Within transition-state theory on ωB97M-V//r2SCAN+rVV10, the reaction Ru(tmm)(CO)3 → Ru(tmm)(CO)2* + CO (Ru(tmm)(CO)3 = tricarbonyl(trimethylenemethane)ruthenium) at a full inhibitor layer of (dimethylamino)trimethylsilane (bound by SiMe3(NMe2) + H* → SiC3H9* + C2H7N; 3.9 per nm²) on amorphous Ta2O5 with 4.7 OH per nm² (1.27 nm² cell, gas at 10 Pa) (remark: not checked against measurements; from a constrained structure, not a true saddle; one patch of a glass that a learned potential made; the final products' energy is unknown; the slab has a lower form; with estimated vibrations) is found to have a lg(r_net / s⁻¹) per site, competing pathways excluded, T = 150 °C of -62.2, a lg(r_net / s⁻¹) per site, competing pathways excluded, T = 250 °C of -50.5 and a lg(r_net / s⁻¹) per site, competing pathways excluded, T = 350 °C of -42.5.